Computed values

ZnHgSeTe (P3m1) / PBE0 / theoretical lowest direct bandgap 0.766 eV
wurtzite MgTe (P63mc), sheared by +5.4% between the [1-100] and [11-20] axes / HSE03 / theoretical lowest direct bandgap 2.990 eV / directionally averaged hole effective mass (harmonic mean) 0.538 m_e; vs measured: unstrained MgTe (β, wurtzite, P63mc): band gap 3.49 eV (direct)